Computed values

r2SCAN+rVV10 predicts that a Cl interstitial defect in cristobalite-like germanium(IV) selenide in No. 122 has a Bader charge of the Cl atom in charge state +1 of -0.51 e and a Bader charge of the Cl atom in charge state -1 of -0.63 e. DFT (r2SCAN) gives a Cl interstitial defect in monoclinic Al$_{7}$BN$_{8}$ in No. 8 (an ordered alloy) a Bader charge of the Cl atom in charge state -1 of -0.99 e.